DFT results

| Formula | Space group | Case | Functional | Result |
|---|---|---|---|---|
| AgAl$_4$ | P$\bar{6}$m2 | - | DFT-LDA | density of electronic states g(E) within roughly 0.2 eV on either side of the Fermi level 0.356 states/eV per atom |
| YAg$_2$ | P6/mmm | - | WC | density of electronic states g(E) within roughly 0.2 eV on either side of the Fermi level 0.705 states/eV per atom; ⟨v$_F$⟩ 5.036 10⁵ m/s |
| PtCu$_3$Sn$_4$ | P2/m | - | GGA-PBE | density of electronic states g(E) within roughly 0.2 eV on either side of the Fermi level 0.358 states/eV per atom; Hill shear modulus 33.89 GPa; VRH-averaged elastic modulus E 89.94 GPa |
| Ag$_4$NCl | P$\bar{6}$m2 | on the lattice of Na4NCl | vdW-DF | density of electronic states g(E) within roughly 0.2 eV on either side of the Fermi level 0.260 states/eV per atom |